Calculations on ScHf₃N in P3m1, #156 with DFT-r2SCAN yield a bulk modulus of 123 GPa.
With time-dependent r²SCAN, we obtain for CaGeO₃ perovskite in Pnma, #62 a main peak of electron energy loss by TDDFT of 35.3 eV.
With r²SCAN0, we obtain for K₃Sc(BO₃)₂ in Pnnm, #58 a formation energy of -2.70 eV/atom.
Calculations on SrZnSe₂ in Pmn2₁, #31 with r²SCAN+rVV10 yield a shear modulus of 24 GPa and a Young's modulus of 62 GPa.
With DFT-r2SCAN, we obtain for CuIn2PSe2 in I-4m2 a formation energy of -0.50 eV/atom.
Calculations on Zn2PI in I-42d with Boltzmann equation in r²SCAN yield a share of the lattice thermal conductivity that is tunnelling between modes at 300 K by the Boltzmann equation in r2SCAN of 17.08 %, a ratio of the best direction's lattice thermal conductivity to the worst's at 300 K by the Boltzmann equation in r2SCAN of 1.07, a lattice thermal conductivity in its worst direction at 300 K by the Boltzmann equation in r2SCAN of 1.07 W/(m K), a mean width of the phonons, as a share of their frequency, at 300 K by the Boltzmann equation in r2SCAN of 4.22 % and a mean lattice thermal conductivity in r2SCAN at 300 K of 1.09 W/(m K).
Calculations on the (213̄1) surface of Li₆Mg in R3̄, #148 with DFT-r2SCAN yield a work function of 3.35 eV.
With DFT-r2SCAN, we obtain for YVNi₂Sn₂ in R3m, #160 a formation energy of -0.43 eV/atom.
Calculations on Ca₂PtIn₈ in P4/mmm, #123 with phonons alone in r²SCAN, at 300 K yield a mean free path of electrons at 300 K in r2SCAN of 8.1 nm.
Calculations on Mg₅CdO₆ in C2/m, #12 with derived from AMSET without the carriers' screening of phonons (r²SCAN's bands fitted to HSE06's, with spin-orbit coupling), and from the phonons' Boltzmann equation (r²SCAN) yield a peak figure of merit with electrons at 900 K for the lattice scaled from 300 K of 0.0625.
With DFT-PBEsol, we obtain for ZrMo7 in P4/mmm a volume of 15.8 Å³/atom.
Calculations on GaAl2N3 in Cm with G0W0@r²SCAN, with spin-orbit coupling where it matters, averaged at 300 K, over all directions yield a mean hole mass by G0W0 of 1.93 mₑ.
Calculations on orthorhombic CrB with DFT-r2SCAN yield a share of sunlight that a flat surface absorbs of 39 %, a transmittance of daylight through a film 10 nm thick of 28.1 %, a plasmonic quality −ε1/ε2 at 555 nm of 0.04 and a reflectance at 555 nm of 51 %.
With DFT-r2SCAN, we obtain for Cu₂GaAlSe₄ in I4̄, #82 a volume of 21.7 Å³/atom.
With Meep, on r²SCAN+rVV10, we obtain for PbCu₂HgTe₂S₂ in C2, #5 a wire-grid extinction ratio at 365 nm of 18.8 dB and a wire-grid transmittance at 365 nm of 71 %.
With r²SCAN, from the Fermi surface, we obtain for ZrNb₃C₄ in R3̄m, #166 a mean plasma frequency of 5.49 eV.
With DFT-r2SCAN, we obtain for LaYPd₄ in F4̄3m, #216 a formation energy of -0.80 eV/atom.
Calculations on Ta₃NbW in I4mm, #107 (spin-orbit: if heavy) with Eliashberg theory (on r²SCAN's linear response, with PBEsol's spin-orbit correction) yield a superconducting temperature by isotropic Eliashberg theory of 5.2 K, a superconducting temperature by anisotropic Eliashberg theory in r2SCAN, with any correction for spin-orbit coupling of 5.5 K, an electron-phonon coupling λ of 0.77, a logarithmic mean energy of the phonons that couple in r2SCAN, with any correction for spin-orbit coupling of 14.0 meV, a Sommerfeld coefficient γ in r2SCAN, with any correction for spin-orbit coupling of 22.45 mJ/(mol K²) and a London penetration depth without defects in r2SCAN, with any correction for spin-orbit coupling of 36 nm.
Calculations on Sr₂CuF₆ in Cmce, #64 with DFT-HSE06 (remark: with a line 87% as strong at 212 cm⁻¹) yield a frequency of the strongest infrared line in HSE06 of 304 cm⁻¹.
With DFT-r2SCAN, we obtain for TiTaSbO₆ in P1̄, #2 a volume of 12.3 Å³/atom.
With r²SCAN+rVV10, we obtain for YSb₃Te₆ in R3m, #160 a bulk modulus of 32 GPa.
Calculations on SrMg9Al3 in C2/m with r²SCAN, with independent particles yield a film's extinction coefficient k at 365 nm of 3.32 and a film's refractive index n at 365 nm of 0.67.
With DFT-r2SCAN, we obtain for the (221) surface of B2 OsAl a work function of 4.93 eV.
With DFT-r2SCAN, we obtain for the (101̄0) surface of Fe₃GaSi₂ in P6/mmm, #191 a surface energy of 1.83 J/m2.